| Formula | Space group | Case | Theory | Result | observed |
|---|---|---|---|---|---|
| 15R-zinc sulfide | - | - | HSE06 | calculated direct gap Eg,dir 3.413 eV | ZnS (zincblende, F-43m): band gap = 3.54 eV (300 K, direct) |
| ordered WReS2.5Te1.5 | P3m1 | +2% (0001) biaxial strain | SCAN+rVV10 | volume 20.4 Å³/atom | - |
| InAl3NSb3 | Pmm2 | - | PBEsol | lowest zone-center optical phonon frequency (negative if imaginary) 23.90 1/cm | - |
| potassium oxide | - | ultrathin sheet | WC | lowest zone-center optical phonon frequency (negative if imaginary) 129.9 1/cm | - |
| ordered Zr0.5Ti0.5Ta6W | Fm-3 | uniaxial [110] strain of +3% | PBEsol | calculated band gap 0.00 eV | - |
| Hf4GaS8 | F-43m | - | HSE12 | DOS within ~0.4 eV of EF 0.315 states/eV per atom | - |
| SrB2S4 | I4/m | - | PBEsol | directionally averaged hole effective mass (harmonic mean) 0.894 m_e; Voigt–Reuss–Hill shear modulus 10.26 GPa; Hill-averaged Young's modulus 27.87 GPa; energy difference ΔE with respect to the R-3 phase -3.32 meV per atom; Hill-averaged Poisson ratio 0.358 | - |
| HfNi4S4 | I-42m | - | TASK | DOS within ~0.2 eV of EF 0.813 states/eV per atom | - |
| SbSnPS6 | R3 | - | r2SCAN | E_f -0.14 eV/atom | - |
| Hf2PtTe6 | R-3 | - | rev-vdW-DF2 | volume 29.5 Å³/atom | - |
| TlAlPAs | I41md | on the lattice of InAlPAs | LDA (VWN) | calculated band gap 0.00 eV | - |
| carbon diselenide | P42/mnm | at a pressure of 6 GPa | r²SCAN+rVV10 | length of lattice vector a 4.859 Å; unit-cell edge length c 5.465 Å; ρ 4.374 g/cm3; average distance from each atom to its closest neighbor 1.682 Å; shortest Se–X distance (X in the first shell) 1.682 Å; maximum first-shell bond length around selenium 1.682 Å | - |